B1 cadmium(II) telluride, (111)-plane biaxial strain: -0.75%
functional: HSE06
calculated band-gap energy: 0.00 eV
lab value: unstrained CdTe (sphalerite, F-43m): band gap 1.5 eV (at Γ)

PtCu3 (Pm-3m), +1% biaxial strain in the (110) plane
functional: HSE06
calculated band-gap energy: 0.00 eV
lab value: unstrained PtCu3 (ordered L1_2, Pm-3m): band gap 0 eV (metallic, no gap)

1T-NbSe2 (P-3m1), -2.4% uniaxial strain along [1-100]
functional: LDA
calculated band-gap energy: 0.00 eV
lab value: unstrained NbSe2 (P63/mmc): band gap 0 eV (a metal, no gap)

GaInPAs (I-4m2)
functional: HSE06
calculated band-gap energy: 0.99 eV

Sr5Ga5Si (P-6m2)
functional: MS-PBEl
calculated band-gap energy: 0.00 eV

Pt-Ru compound PtRu8 (#139), lattice fixed to that of PtNi8
functional: r2SCAN
calculated band-gap energy: 0.00 eV

strontium lead zinc antimonide SrPbZnSb2 (#36)
functional: TPSS
calculated band-gap energy: 0.00 eV

beta-tin(II) sulfide
functional: evGW@r2SCAN
calculated band-gap energy: 0.81 eV
lab value: SnS (orthorhombic, Pnma): band gap 1.11 eV (single crystal, 77 K, indirect, optical absorption)